When AlGe12 (P-43m) (no spin) is calculated with r2SCAN meta-GGA, the cell volume per atom is 22.7 Å³/atom.
When Y2In3N5 (P3m1) is calculated with r2SCAN meta-GGA, the enthalpy of formation is -0.81 eV/atom.
When Al$_2$ZnSiN$_4$ (No. 121) is calculated with r2SCAN meta-GGA, the crystallographic density D$_x$ is 4.09 g/cm³, the energy relative to competing phases is 8 meV/atom and the atomization energy per atom is 5.35 eV/atom.
When lanthanum beryllium silicide (LaBeSi$_2$) (No. 12) is calculated with r2SCAN meta-GGA, the enthalpy of formation is -0.45 eV/atom.
We ran r2SCAN meta-GGA on Zr$_2$Nb$_3$Sn$_3$ intermetallic (No. 87) and found that its incompressibility is 139 GPa.
We ran r²SCAN+DMFT at 600 K, paramagnetic on Sr4Tc5O15 (R-3m) (double counting: following, bands: r2scan, kelvin: 600) and found that its DMFT spectral gap in the paramagnetic state is 0.0 eV, its DMFT local moment m$_{loc}$ on long timescales is 2.01 Bohr magnetons and its DMFT instantaneous local magnetic moment is 2.44 Bohr magnetons.
We ran r2SCAN meta-GGA on titanium iridium oxide (TiIrO$_4$) (No. 14) and found that its magnetic moment is 0.00 μB/atom.
We ran r²SCAN+DMFT at 600 K with a fixed double counting on tantalum vanadium carbide (Ta$_2$VC$_2$) (No. 166) and found that its magnetic-ion contribution to the states at the poorer edge of the DMFT gap (0 if there is no gap or a wide band sets it) is 0.00 %.
We ran r²SCAN+rVV10 on scandium sulfide (Sc$_2$S$_5$) (No. 9) and found that its magnetic moment is 0.00 μB/atom.
We ran r²SCAN+U on the (10-17) surface of LuFe2CrO6 (R3) and found that its surface energy γ is 1.53 J/m².
When sodium calcium manganese silicide (NaCa$_3$Mn$_8$Si$_8$) (No. 123) (double counting: fixed, bands: r2scan, kelvin: 600) is calculated with r²SCAN+DMFT at 600 K with a fixed double counting, the magnetic-ion contribution to the states at the poorer edge of the DMFT gap (0 if there is no gap or a wide band sets it) is 0.00 %.
We ran r2SCAN meta-GGA on IrIn2 (Fddd) and found that its cell volume per atom is 20.0 Å³/atom.